We ran DSH on Cs2AgBiCl6 double perovskite (under biaxial strain of -0.75% in the (001) plane) and found that its calculated lowest direct band-gap energy E_dir is 5.011 eV.